At the the Wannier-Mott model (on r2SCAN's masses and permittivity) level, LiBaSeF [P4/nmm, tetragonal] shows a binding energy of the exciton by the Wannier-Mott model of 0.342 eV and a radius of the exciton by the Wannier-Mott model of 5.4 Å.